Simulation summary

When fcc Cu Σ9 (221)[1-10] symmetrical tilt grain boundary with Bi impurity (areal solute density 1/0.77 nm⁻²) is calculated with PBEsol (remark: only its sign in r2SCAN was checked against measurements), the Rice-Wang change in work of separation per solute atom, solute at its most stable site on either fracture surface (negative if embrittling) is -2.27 eV.

When S substituting for Si at the coincidence interface of C54 TiSi2(001) with Si-terminated 3C-SiC(111) (solute coverage of one atom per 0.59 nm², surface unit cells matched 3:7, relative rotation 10.7°, 1.6% and 1% strain on SiC, a < b < c setting) is calculated with RPBE (remark: the same calculation in r2SCAN missed its lab check; an idealized interface, with no sites tried inside the SiC), the change in ideal work of separation per segregant atom, Rice-Wang thermodynamic model, segregant on the TiSi2 fracture surface (negative if embrittling) is -1.14 eV.